First-principles data

DFT-PBE run on ordered Sn0.1Si0.4Ge0.5 [No. 119], +2% uniaxial strain along [001], other dimensions held finished: calculated E_g = 0.29 eV
SevenNet-l3i5 (machine-learned potential) run on CuInO [No. 67] (remark: doubtful: it relaxed to a cell whose proportions differ from the given one's by over 8%) finished: cell volume per atom = 17.6 Å³/atom
BLYP run on NaO3Ta [No. 161] finished: calculated E_g^dir = 2.856 eV; vs lab value: NaO3Ta (orthorhombic, Pnma): band gap = 4.1 eV (direct)
GW (G₀W₀@PBE) run on AgNO3 [No. 160] finished: calculated E_g^dir = 4.754 eV
DFT (LDA) run on NbRu [No. 123] finished: calculated E_g = 0.00 eV
MACE-MPA-0 (machine-learned potential) run on Ge4Ir3La2Mn3 [No. 10], +1.5% biaxial strain in the (001) plane, other dimensions held finished: E_strain = 5.634 meV/atom, mean in-plane normal stress in the tension-positive convention = 3.249 GPa
DFT-PBE run on MgCdS2 [P3m1] finished: cell volume per atom = 24.6 Å³/atom
WC run on CNTaW [No. 25], +1.5% uniaxial strain along [001] finished: electronic density of states near the Fermi level (within about 0.2 eV) = 0.098 states/eV per atom
DFT-PBEsol run on Hf3N8Si3 [No. 174] finished: cell volume per atom = 13.5 Å³/atom
HSE06@PBE run on MgGeP2 [Pna21] finished: calculated E_g^dir = 2.349 eV; vs lab value: MgGeP2 (sphalerite, F-43m): band gap = 2.0 eV
rVV10 run on B2 RuSi finished: cell volume per atom = 12.9 Å³/atom
DFT-PBEsol run on MoRuN2 [Cmc21], +1% biaxial strain in the (001) plane finished: electronic density of states near the Fermi level (within about 0.4 eV) = 0.637 states/eV per atom
DFT-PBEsol run on BaIrO4Sr [No. 107] finished: heat of formation = -2.01 eV per atom
DFT-PBEsol run on Ba2O6PbSn [No. 123] finished: heat of formation = -2.03 eV per atom
DFT-r2SCAN run on cubic perovskite O3PbTi finished: ρ_calc = 8.230 g/cm³, mean nearest-neighbour distance = 2.133 Å, length of lattice vector a = 3.940 Å, average distance from the Pb site to its 12 nearest neighbors = 2.786 Å; vs lab value: a = 3.97 Å (cubic); O3PbTi (P4mm): density = 7.9 g/cm³ (single crystal)
DFT-PBEsol run on Pb2HfTiO6 [I4mm] finished: length of lattice vector a = 5.656 Å, lattice constant c = 8.186 Å, ρ_calc = 9.343 g/cm³, mean nearest-neighbour distance = 2.059 Å